Computed values

At the PBEsol level, HfSnO<sub>4</sub> (hafnium tin oxide) [Pm] (remark: doubtful: the cells may differ in a second way, such as a distortion that only some of them made, so their differences needn't come from the stated change) shows a B<sub>0</sub> of 144 GPa.
According to MACE-MPA-0 (machine-learned potential), NbMnFeGa intermetallic [P-43m] has a B<sub>0</sub> of 184 GPa.
According to PBEsol, GeSeO [P3<sub>1</sub>] has a B<sub>0</sub> of 33 GPa.
At the PET-OMat-S (machine-learned potential) level, TaCoIrNi [Pmmm] shows a B<sub>0</sub> of 245 GPa.
According to PBEsol, TiGaCl6 [R-3] has a B<sub>0</sub> of 30 GPa.
According to PET-OMat-S (machine-learned potential), Mg<sub>3</sub>Cu<sub>3</sub>Sb<sub>4</sub> (magnesium copper antimonide) [P-43m] has a B<sub>0</sub> of 51 GPa.
According to BEEF-vdW, YTlSeTe [P-6m2] has a B<sub>0</sub> of 32 GPa.
At the HSE06 level, Ti<sub>3</sub>Rh intermetallic [Cmcm] shows a B<sub>0</sub> of 160 GPa.